Computed values

Within DFT-PBEsol, a (11-20) slab of indium gallium arsenide (InGa2As3) (space group P3m1) (4.1 Å film) is found to have an ionization energy of 5.2 eV.
A (110) slab of sodium silver oxide (NaAgO) (space group F-43m) (7.9 Å film) was studied in DFT-PBE (remark: doubtful: it includes the strain energy of another functional's geometry), where its surface energy equals 0.1 J m-2.